Formula, Symmetry, Theory, Direct absorption at 589 nm [per μm]
C₁₆H₂₁ClNRu, No. 2, r2SCAN+rVV10 shifted to the HSE06 gap, 4.2
germanium(II) sulfide (GeS), No. 11, r2SCAN+rVV10 shifted to the HSE06 gap, 30
RbNa3Cu2As2, Pm, r2SCAN shifted to the HSE06 gap, 18
SiTe, Cmc21, r2SCAN+rVV10 shifted to the HSE06 gap, 18
CsHfCl₁₄, No. 1, r2SCAN+rVV10 shifted to the HSE06 gap, 17
BaAgCr₂O₈, No. 2, r2SCAN shifted to the HSE06 gap, 5.5
Mn₂O(PO₄), No. 15, r2SCAN+U shifted to the HSE06 gap, 5.5
C₂₄H₂₂I₆S₆, No. 2, r2SCAN+rVV10 shifted to the HSE06 gap, 11